Computed values

We ran DD-PBE0 on HSE06 geometries on a complex of a Zr atom occupying an Al lattice site and a Mg atom occupying an Al lattice site in α-aluminum oxide (R-3c) (charge +1, spin 1/2, about C1 symmetry, nucleus: O with 4 Al at 1.89 to 2.07 Å, 2.37 Å from the atom with the most spin) and found that its Fermi contact hyperfine coupling a_iso of ¹⁷O is -41.8 MHz, its ¹⁷O dipolar hyperfine coupling T (A∥ = a_iso + 2T) is -47.1 MHz, its e²qQ/h for ¹⁷O is -3.18 MHz and its integrated spin magnetization in the atom's Voronoi volume is 0.276 electrons.
We ran r²SCAN on HSE06 geometries on N on O's site next to Sr on Hf's site in monoclinic HfO2 (P21/c) (charge +2, spin 1/2, on the O site with 3 Hf at a mean 2.08 Å, about C1 symmetry, nucleus: O with 4 Hf at 2.09 to 2.28 Å, 2.43 Å from the atom with the most spin) (remark: in a test radical the isotropic part was over 25% off the all-electron value) and found that its Fermi contact hyperfine coupling a_iso of ¹⁷O is -12.2 MHz and its ¹⁷O dipolar hyperfine coupling T (A∥ = a_iso + 2T) is -3.60 MHz.
We ran DD-PBE0 on HSE06 geometries on a complex of a Ga atom occupying a Zr lattice site and a F atom occupying an O lattice site in monoclinic zirconium dioxide (P2_1/c) (charge +1, spin 1/2, on the O site with 3 Zr at a mean 2.09 Å, about C1 symmetry, nucleus: O with 3 Zr at 2.04 to 2.19 Å, 2.8 Å from the atom with the most spin) (remark: a lower, rearranged state exists) and found that its Fermi contact hyperfine coupling a_iso of ¹⁷O is -6.28 MHz, its ¹⁷O dipolar hyperfine coupling T (A∥ = a_iso + 2T) is -6.18 MHz and its integrated spin magnetization in the atom's Voronoi volume is 0.034 electrons.